PET-MAD-S 1.6+D3(BJ) (machine-learned potential) gives trigonal Al<sub>2</sub>AsBP<sub>2</sub> in P3m1, no. 156 a mean atomic volume of 18.1 Å³ per atom.